Calculated properties

bare (110) surface of RuAl, ordered monolayer of the sulfonic acid C8H18O3S (R-SO3H → RSO3* + ½ H2, R = octyl) | r²SCAN+rVV10 on rev-vdW-DF2 geometries (remark: this kind of calculation missed its lab check; r2SCAN+rVV10's magnetism here may be an artefact) | surface density that minimises the energy per molecule, of the two values 3.19 and 3.99: 3.99 molecules/nm²